Within rev-vdW-DF2, the reaction SiH4* → SiH3* + H* on Ru/Si-terminated CsCl-type RuSi(110) precovered with 8.2 Cl per nm² (0.97 nm² cell) (remark: the layer has a lower arrangement that the search missed; the surface itself rearranges; the layer rearranges into a higher form than its reference, and a lower one may exist; the search may have missed a lower arrangement of the layer) is found to have a Si-H separation at the saddle point for the dissociating bond of 2.61 Å, a magnitude of the TS imaginary frequency with the slab atoms held fixed of 305 cm-1, a q_ads(TS), net Bader charge of -0.06 e and a ΔE_ZPE‡ for the forward reaction of -0.05 eV.
Within rev-vdW-DF2, the SiH2CH3–H bond-breaking step SiH3CH3* → SiH2CH3* + H* on Ni-terminated δ-Ni2Si(100) (b < a < c) with 5.7 Cl nm⁻² preadsorbed (1.05 nm² cell) (remark: the saddle is mainly another motion than the bond's breaking) is found to have a Si-H separation at the saddle point for the dissociating bond of 2.89 Å, a magnitude of the TS imaginary frequency with the slab atoms held fixed of 93 cm-1, a q_ads(TS), net Bader charge of 0.12 e and a ΔE_ZPE‡ for the forward reaction of -0.07 eV.